Computed values

| Formula | System | Functional | Remark | E_form [eV per atom] |
|---|---|---|---|---|
| Mo₂S₂SeTe | free-standing 2D crystal | RPBE | doubtful: it includes the strain energy of another functional's geometry | -0.6 |